B2Co2Ta in C2/m by r2SCAN meta-GGA (remark: the magnetic order is undecided) -> net magnetic moment 0.3 μB per atom
(10-10) Al2Co3Si surface in P-3m1 by r2SCAN meta-GGA -> work function 4.6 eV